| Crystal | Symmetry | System | Functional | Result |
|---|---|---|---|---|
| PtSn2Ta2S10 | P-3m1 | on the lattice of PtSn2V2S10 | LDA | density of states within about 0.4 eV of the Fermi level 0.248 states/eV per atom |
| monoclinic CaCuAuSn2 | Cm, No. 8 | - | HSE06 | density of states within about 0.4 eV of the Fermi level 0.312 states/eV per atom |
| rhombohedral FeCoRuGe | R3m, No. 160 | - | HSE06 | density of states within about 0.4 eV of the Fermi level 0.164 states/eV per atom; spin polarisation near the Fermi level 94.23 %; largest spin moment on one atom 3.362 μB |
| monoclinic MgYPd4SnPb | C2/m, No. 12 | at 10 GPa | LDA | density of states within about 0.4 eV of the Fermi level 0.404 states/eV per atom |
| LaYScGaC | Pmmm | +1.6% biaxial strain in the (001) plane | TM | density of states within about 0.4 eV of the Fermi level 0.542 states/eV per atom |
| tetragonal Ba3Sc2Cr2As2O5 | I4/mmm, No. 139 | - | OFR2 | density of states within about 0.4 eV of the Fermi level 0.277 states/eV per atom; largest spin moment on one atom 2.990 μB |
| tetragonal Zr3Te | I-4, No. 82 | - | HISS | density of states within about 0.4 eV of the Fermi level 0.523 states/eV per atom |
| U2RhCd8 | P4/mmm | - | rVV10 | density of states within about 0.4 eV of the Fermi level 1.284 states/eV per atom |